[r2SCAN shifted to the HSE06 gap] IrBiSb (P21/c): refractive index at 589 nm (along b) = 4.25, refractive index at 589 nm (at 40° from a) = 4.51, refractive index at 589 nm (at 15° from c) = 4.68
[r2SCAN+U shifted to the HSE06 gap] Ti6BaO12 (P-1, triclinic): refractive index at 589 nm (at 56° from b) = 1.50, refractive index at 589 nm (at 51° from c) = 2.20, refractive index at 589 nm (at 49° from a) = 2.26
[r2SCAN+rVV10 shifted to the HSE06 gap] C9H13N3O3 (P-1, triclinic): refractive index at 589 nm (at 51° from a) = 1.55, refractive index at 589 nm (at 37° from c) = 1.78, refractive index at 589 nm (at 42° from a) = 1.85
[r2SCAN shifted to the HSE06 gap + SOC] NpAuO5 (C2/m, monoclinic): refractive index at 589 nm (nearly perpendicular to the ab plane) = 2.53, refractive index at 589 nm (at 9° from a) = 3.24, refractive index at 589 nm (along b) = 3.80
[r2SCAN+rVV10 shifted to the HSE06 gap] Nb3SeICl6 (P3m1, trigonal): refractive index at 589 nm (across c) = 2.31, refractive index at 589 nm (along c) = 2.65
[r2SCAN shifted to the HSE06 gap] WPa2NaO8 (Cmmm, orthorhombic): refractive index at 589 nm (along a) = 2.33, refractive index at 589 nm (along b) = 3.71, refractive index at 589 nm (along c) = 2.63
[r2SCAN shifted to the HSE06 gap] LaPuCd2As2O2 (P4mm): refractive index at 589 nm (across c) = 3.43, refractive index at 589 nm (along c) = 3.40
[r2SCAN shifted to the HSE06 gap] Mg2WO5 (Cmcm): refractive index at 589 nm (along a) = 1.97, refractive index at 589 nm (along b) = 2.05, refractive index at 589 nm (along c) = 2.10
[r2SCAN shifted to the HSE06 gap + SOC] SnYbI4 (P2/m, monoclinic): refractive index at 589 nm (perpendicular to the bc plane) = 2.30, refractive index at 589 nm (along b) = 2.89, refractive index at 589 nm (along c) = 2.91
[r2SCAN+U+rVV10 shifted to the HSE06 gap] CrCuRbCl6 (C2, monoclinic): refractive index at 589 nm (at 34° from c) = 1.73, refractive index at 589 nm (at 37° from a) = 1.83, refractive index at 589 nm (along b) = 1.88
[r2SCAN+rVV10 shifted to the HSE06 gap] C8H10Cu2I3NO2 (P-1): refractive index at 589 nm (at 44° from b) = 1.72, refractive index at 589 nm (at 12° from a) = 2.08, refractive index at 589 nm (at 50° from b) = 2.10
[r2SCAN+U+rVV10 shifted to the HSE06 gap] Mn2KRb3Cl8 (P-3m1, trigonal): refractive index at 589 nm (across c) = 1.60, refractive index at 589 nm (along c) = 1.63
[r2SCAN+rVV10 shifted to the HSE06 gap] C10H8N14Zn (P-1, triclinic): refractive index at 589 nm (at 25° from a) = 1.61, refractive index at 589 nm (at 39° from c) = 1.97, refractive index at 589 nm (at 16° from b) = 2.21
[r2SCAN+rVV10 shifted to the HSE06 gap] C6H18N2O6S2Zn (C2/c, monoclinic): refractive index at 589 nm (at 7° from a) = 1.58, refractive index at 589 nm (along b) = 1.61, refractive index at 589 nm (nearly perpendicular to the ab plane) = 1.61
[r2SCAN shifted to the HSE06 gap + SOC] Tl5SbSe4 (C2/m, monoclinic): refractive index at 589 nm (at 5° from a) = 4.24, refractive index at 589 nm (nearly perpendicular to the ab plane) = 4.94, refractive index at 589 nm (along b) = 5.04
[r2SCAN+rVV10 shifted to the HSE06 gap] TaIBr3 (Immm): refractive index at 589 nm (along a) = 2.78, refractive index at 589 nm (along b) = 2.76, refractive index at 589 nm (along c) = 2.41
[r2SCAN+rVV10 shifted to the HSE06 gap] Sc3SBr7 (P3m1, trigonal): refractive index at 589 nm (across c) = 2.19, refractive index at 589 nm (along c) = 2.09
[r2SCAN shifted to the HSE06 gap] PuMg3N4 (P2/c, monoclinic): refractive index at 589 nm (along a) = 2.60, refractive index at 589 nm (along b) = 3.29, refractive index at 589 nm (perpendicular to the ab plane) = 3.56
[r2SCAN shifted to the HSE06 gap] PuBaO4 (Pbcm, orthorhombic): refractive index at 589 nm (along a) = 2.20, refractive index at 589 nm (along b) = 2.32, refractive index at 589 nm (along c) = 2.53
[r2SCAN shifted to the HSE06 gap + SOC] ZnTl2I4 (P21, monoclinic): refractive index at 589 nm (along b) = 2.39, refractive index at 589 nm (nearly perpendicular to the bc plane) = 2.43, refractive index at 589 nm (at 3° from c) = 2.48
[r2SCAN+U shifted to the HSE06 gap] PdNiPbO4 (Imma, orthorhombic): refractive index at 589 nm (along a) = 3.83, refractive index at 589 nm (along b) = 2.47, refractive index at 589 nm (along c) = 2.89
[r2SCAN shifted to the HSE06 gap] NbP2S8 (P-4n2, tetragonal): refractive index at 589 nm (across c) = 2.59, refractive index at 589 nm (along c) = 2.33
[r2SCAN shifted to the HSE06 gap + SOC] Bi14O24S (Cm, monoclinic): refractive index at 589 nm (nearly perpendicular to the ab plane) = 2.38, refractive index at 589 nm (at 4° from a) = 2.39, refractive index at 589 nm (along b) = 2.41
[r2SCAN shifted to the HSE06 gap] CdCuLiF6 (P-31c, trigonal): refractive index at 589 nm (across c) = 1.70, refractive index at 589 nm (along c) = 1.69